DFT results

## cubic Sr2MnTeO6 (space group No. 225)
HSE06 results
largest local moment: 4.16 μ_B
saturation magnetic polarisation J_s: 0.00 T
energy gain of the FM state over the most stable alternative spin configuration: -32 meV per magnetic atom

## rhombohedral Ti3Sn2 (space group No. 166)
r2SCAN results
largest local moment: 1.04 μ_B
saturation magnetic polarisation J_s: 0.42 T
abs(P(E_F)): 2 %
energy gain of the FM state over the most stable alternative spin configuration: 0.0 meV per magnetic atom

## bracewellite (chromium oxide hydroxide)
r2SCAN+U+rVV10 results
largest local moment: 2.44 μ_B
saturation magnetic polarisation J_s: 1.08 T
energy gain of the FM state over the most stable alternative spin configuration: 1 meV per magnetic atom

## orthorhombic U2Mo (space group No. 69)
r2SCAN results
largest local moment: 0.12 μ_B
saturation magnetic polarisation J_s: 0.00 T
abs(P(E_F)): 0.0 %